Formula & System & Theory & Total spin population on the Hf atoms [electrons] & Total spin population on the O atoms [electrons] & Total spin population on the Sr atoms [electrons] \\
\hline
baddeleyite-type HfO2 & Sr_Hf-V_O, charge -1, spin 1/2, on the O site with 3 Hf at a mean 2.08 Å, about C1 symmetry & r²SCAN on HSE06 geometries & 0.53 & 0.31 & 0.16 \\